First-principles data

* fcc Ir(111)/hcp Ti(0001)/fcc Ir(111) junction with 4 atomic layers of Ti, listed from the bottom up, matched at 16:13:16 surface cells, strained by up to 1.8%, each crystal's close-packed rows turned from the last one's by 14° then 14°, the two leads twinned: DFT (PBEsol) (remark: the same calculation in r2SCAN missed its lab check; an idealized interface) W_ad of the Ti/upper Ir interface 5.81 J m⁻²
* L12 Al3Sc(111) / Si-terminated fluorite CoSi2(111) junction, listed from the bottom up, matched at 3:7 surface cells, strained by up to 0.3%, each crystal's close-packed rows turned from the last one's by 11°: RPBE (remark: the same calculation in r2SCAN missed its lab check; an idealized interface) work of adhesion of CoSi₂ on Al₃Sc 1.85 J m⁻²
* fcc Cu(111) / 4 atomic planes of CsCl-type NiAl(110) / fcc Cu(111) junction, listed from the bottom up, matched at 16:8:16 surface cells, strained by up to 3.3%, each crystal's close-packed rows turned from the last one's by 10° then 10°, the two leads aligned: RPBE (remark: the same calculation in r2SCAN missed its lab check; an idealized interface) adhesion energy per unit area at the upper Cu/NiAl interface 2.09 J m⁻²
* bcc Mo(110) / C2/m Al8Mo3(010) junction, listed from the bottom up, matched at 26:2 surface cells, strained by up to 1.5%, each crystal's close-packed rows turned from the last one's by 16°: DFT (r2SCAN) (remark: this method missed its lab check; an idealized interface; it has moments that may be an artifact) Mo/Al₈Mo₃ work of adhesion, Mo lower and Al₈Mo₃ upper 3.81 J m⁻²